Calculated properties

## Sc5MgGa3 (space group #193), (11-22) facet
DFT (r2SCAN) results
vacuum work function: 3.7 eV

## Y4AsS2 (space group #63), (001) facet
DFT (r2SCAN) results
vacuum work function: 3.1 eV